| Crystal | Space group | Theory | Remark | Excess enthalpy over a mechanical mixture of Pm-3m AgTaO3 and Pm-3m AgNbO3 [meV/atom] |
|---|---|---|---|---|
| Ag4Nb3O12Ta | #229 | DFT (PBEsol) | doubtful: the cell and its end members may not have kept one structure | 0.230 |